compound & system & functional & remark & Ns↑ − Ns↓ in the atom's PAW sphere [electrons] & p spin population ρp inside the atom's PAW sphere [electrons] & d spin density integrated over the atom's PAW sphere [electrons] \\
\hline
a-InGaZnO4 at a low density of 5.24 g/cm³ & In atom (neighbours O at 2.11, 2.12 and 2.20 Å; nearest metal Zn at 2.98 Å; 2.15 Å from the defect) with the most spin in its sphere at an O vacancy holding one H (charge 0; as H on metal; the missing O was bonded to 1 In and 2 Zn; nearest metals Zn at 1.6 Å, Zn at 2.0 Å, In at 2.1 Å, Zn at 3.8 Å and In at 4.0 Å) & LAK on r²SCAN geometries & a learned potential made the glass; it may ionize in a larger cell; this form is never the stable one in HSE06 & 0.217 & 0.070 & -0.008 \\